First-principles data

With r²SCAN, we obtain for Mg1 N2 Zn2 (space group Pmna) a ΔH$_f$ of -0.3 eV per atom. Calculations on Cu2 Ge1 S4 Tl2 (space group P2/c) with HSE06+D3 yield a ΔH$_f$ of -0.4 eV per atom. With r²SCAN, we obtain for Ga4 Ni1 Pa2 Sb2 (space group I4/mmm) a ΔH$_f$ of -0.5 eV per atom. With HSE06+D3, we obtain for I2 Pb1 (space group P$\bar{3}$m1) a ΔH$_f$ of -0.7 eV per atom. In the lab, I2 Pb1 (P-3m1) shows a formation enthalpy of -175.48 kJ/mol (298 K). With r²SCAN, we obtain for F1 Li1 Na1 O2 Sc1 (space group P3m1) a ΔH$_f$ of -3.1 eV per atom. With r²SCAN, we obtain for Ni1 P1 Y1 (space group I4$_1$md) a ΔH$_f$ of -1.3 eV per atom. Calculations on Ac1 B4 Ir4 (space group P4$_2$/n) with GGA-PBEsol yield a ΔH$_f$ of -0.5 eV per atom. Calculations on C1 Cd1 Ti2 (space group P6$_3$/mmc) with r²SCAN+rVV10 yield a ΔH$_f$ of -0.6 eV per atom. Calculations on Ti4Ga2C3 (space group R-3m) with GGA-PBEsol yield a ΔH$_f$ of -0.8 eV per atom. Calculations on beta-SrBr$_2$ with r²SCAN+rVV10 yield a ΔH$_f$ of -2.4 eV per atom. As measured, SrBr2 (P4/n) has a formation enthalpy of -716 kJ/mol (298 K). Calculations on Zr$_2$PbC MAX phase with r²SCAN+rVV10 yield a ΔH$_f$ of -0.8 eV per atom. Calculations on Co4Zn3Ge3 (space group I4/mmm) with r²SCAN yield a ΔH$_f$ of 0.0 eV per atom. Calculations on As2 Hg1 Sn1 (space group I$\bar{4}$2d) with r²SCAN+rVV10 yield a ΔH$_f$ of 0.0 eV per atom. Calculations on LaCuAs2 (space group P4/nmm) with r²SCAN yield a ΔH$_f$ of -1.0 eV per atom. Calculations on B1 Ga2 Ir2 (space group Immm) with r²SCAN yield a ΔH$_f$ of -0.3 eV per atom. Calculations on Ag2 Te4 Yb3 (space group F$\bar{4}$3m) with r²SCAN+rVV10 yield a ΔH$_f$ of -1.2 eV per atom. With r²SCAN+rVV10, we obtain for BaCeAs2 (space group R-3m) a ΔH$_f$ of -1.5 eV per atom. Calculations on F4 H2 Mg1 (space group R$\bar{3}$) with r²SCAN+rVV10 yield a ΔH$_f$ of -2.6 eV per atom. Calculations on Cs1 Ge4 Rh4 Sr1 (space group P4/mmm) with r²SCAN yield a ΔH$_f$ of -0.7 eV per atom. Calculations on Bi2 O6 Pb1 (space group P312) with r²SCAN+rVV10 yield a ΔH$_f$ of -1.1 eV per atom. Calculations on BaPbO2 (space group Pbcm) with r²SCAN+rVV10 yield a ΔH$_f$ of -2.1 eV per atom. Calculations on As4 Cs1 Ru4 Th1 (space group P4/mmm) with GGA-PBE yield a ΔH$_f$ of -0.5 eV per atom. With GGA-PBE, we obtain for La1 Pd1 (space group Fm$\bar{3}$m) a ΔH$_f$ of -0.7 eV per atom. As measured, La1 Pd1 (Cmcm) has a formation enthalpy of -150 kJ/mol (298 K, high temperature calorimetry). With GGA-PBE, we obtain for Cs2 Ni3 Sn5 (space group R$\bar{3}$m) a ΔH$_f$ of -0.2 eV per atom.